Task: estimate the r2SCAN result for the Na$_{2}$Mg$_{2}$NiH$_{6}$ (101) surface (space group Pnma, No. 62) (Na termination above NaH$_{2}$, from the bulk band edges).
Answer: CBM depth below vacuum 0.94 eV

Task: estimate the HSE06 result for the Sr$_{2}$Ca$_{2}$P$_{2}$O (101) surface (space group I4/mmm, No. 139) (CaO termination above Sr, from the bulk band edges).
Answer: CBM depth below vacuum 0.90 eV

Task: estimate the HSE06 result for the (001) surface of YCuOTe (space group P4/nmm) (ending in half a plane of Cu over Te, from the bulk band edges).
Answer: CBM depth below vacuum 3.01 eV

Task: estimate the r2SCAN result for the (100) surface of Mg2GeS4 (space group Pnma) (ending in Mg over 2 S, from the bulk band edges).
Answer: CBM depth below vacuum 4.43 eV

Q: What does r2SCAN give for the delafossite copper(I) gallium oxide (11$\bar{2}$0) surface (space group R$\bar{3}$m, No. 166) (CuGaO$_{2}$ termination above CuGaO$_{2}$, from the bulk band edges)?
A: The CBM depth below vacuum is 3.46 eV.

Q: What does HSE06 give for the tellurium(IV) fluoride (102) surface (space group P2$_{1}$2$_{1}$2$_{1}$, No. 19) (half a plane of F termination above F (out of Te$_{2}$F$_{3}$), Te (out of Te$_{2}$F$_{3}$), F, half a plane of F and F, from the bulk band edges)?
A: The CBM depth below vacuum is 3.59 eV.

Q: What does r2SCAN+rVV10 give for the nickel hexathiohypodiphosphate (011) surface (space group C2/m, No. 12) (S termination above S, NiP and S, from the bulk band edges)?
A: The CBM depth below vacuum is 4.67 eV.

Task: estimate the r2SCAN result for the (10-11) surface of BaCaMgF6 (space group P-31c) (ending in F over BaF (out of BaF2) and Mg, from the bulk band edges).
Answer: CBM depth below vacuum 0.78 eV

Q: What does r2SCAN+U give for the SrCo$_{4}$O$_{8}$ (100) surface (space group C2/m, No. 12) (2 O termination above 2 Co, from the bulk band edges)?
A: The CBM depth below vacuum is 5.58 eV.

Q: What does HSE06 give for the DyMn$_{2}$O$_{5}$ (100) surface (space group Pbam, No. 55) (O termination above O and Dy, from the bulk band edges) (remark: 4f levels left out)?
A: The CBM depth below vacuum is 3.42 eV.

Q: What does r2SCAN give for the Ba$_{3}$Zr$_{2}$TiO$_{9}$ (10$\bar{1}$0) surface (space group P$\bar{3}$m1, No. 164) (half a plane of O termination above BaTiO, from the bulk band edges)?
A: The CBM depth below vacuum is 3.06 eV.

Task: estimate the HSE06 result for the ε-diindium trisulfide (01$\bar{1}$2) surface (S termination above In, from the bulk band edges).
Answer: CBM depth below vacuum 5.35 eV

Task: estimate the HSE06 result for the ScVO$_{2}$(SeO$_{3}$)$_{2}$ (001) surface (space group P2$_{1}$/c, No. 14) (O$_{2}$Se termination above O, from the bulk band edges).
Answer: CBM depth below vacuum 3.87 eV

Task: estimate the HSE06 result for the (110) surface of Ba2MnSi2O7 (space group C2/c) (ending in O over O and BaSi, from the bulk band edges).
Answer: CBM depth below vacuum 1.19 eV

Q: What does r2SCAN+rVV10 give for the BaAg$_{2}$SnSe$_{2}$S$_{2}$ (10$\bar{1}$) surface (space group C2, No. 5) (SeS termination above Ag, from the bulk band edges)?
A: The CBM depth below vacuum is 4.21 eV.

Q: What does r2SCAN give for the MgB$_{2}$C$_{2}$ (110) surface (space group Pnnm, No. 58) (B termination above C and B, from the bulk band edges)?
A: The CBM depth below vacuum is 2.19 eV.